According to r²SCAN, monoclinic Y3AsS3 in Cm (in the In3AsS3 lattice) (remark: doubtful) has a direction-averaged hole mass mh (harmonic mean) of 1.607 m_e.
According to r²SCAN, monoclinic Sr5N2Se2 in C2/m has a direction-averaged hole mass mh (harmonic mean) of 1.688 m_e.
At the r²SCAN level, C6H7NTe3 in P21/m (remark: doubtful) shows a direction-averaged hole mass mh (harmonic mean) of 0.686 m_e.
At the r²SCAN level, Pb2Cd6Se7S in Cm (remark: doubtful: the gap is so narrow that the bands may be inverted) shows a direction-averaged hole mass mh (harmonic mean) of 0.446 m_e.
According to r²SCAN, trigonal Pb2I3Br in P-3m1 has a direction-averaged hole mass mh (harmonic mean) of 0.858 m_e.
According to r²SCAN, tetragonal Mg3Cd2ZnTe6 in P-4m2 has a direction-averaged hole mass mh (harmonic mean) of 0.343 m_e.
At the r²SCAN level, cubic Rb3AsS4 (rubidium thioarsenate) in I-43m shows a direction-averaged hole mass mh (harmonic mean) of 1.900 m_e.
According to rev-vdW-DF2, trigonal PoAsBr in P3m1 (remark: doubtful: the gap is so narrow that the bands may be inverted) has a direction-averaged hole mass mh (harmonic mean) of 0.157 m_e.
At the v2-sregTM level, rhombohedral La6UO12 in R-3 shows a direction-averaged hole mass mh (harmonic mean) of 3.344 m_e.
At the rev-vdW-DF2 level, Ge2ZrF8 in C2/m shows a direction-averaged hole mass mh (harmonic mean) of 1.543 m_e.
According to GLLB-SC, monoclinic GaAlN2 in Cm has a direction-averaged hole mass mh (harmonic mean) of 0.602 m_e.
According to PBEsol, tetragonal SrCaZr2O6 in P4/mmm (remark: doubtful) has a direction-averaged hole mass mh (harmonic mean) of 1.243 m_e.
According to PBEsol, monoclinic Ba5BiAsO2 in Cm (remark: doubtful) has a direction-averaged hole mass mh (harmonic mean) of 1.024 m_e.
According to PBEsol, BaCaBiBr in R-3m (-4.5% uniaxial strain along [1-100], other dimensions held) has a direction-averaged hole mass mh (harmonic mean) of 1.145 m_e, a strain energy of 11.92 meV/atom and a uniaxial stress (tension positive) of -2.181 GPa.
At the SOGGA11 level, tetragonal calcium titanium trioxide (uniaxial ε_[110] = +1.5%, ε⊥ = 0) (remark: doubtful) shows a direction-averaged hole mass mh (harmonic mean) of 1.958 m_e.
According to r²SCAN, trigonal PbCdSnS3 in P3m1 has a direction-averaged hole mass mh (harmonic mean) of 0.456 m_e.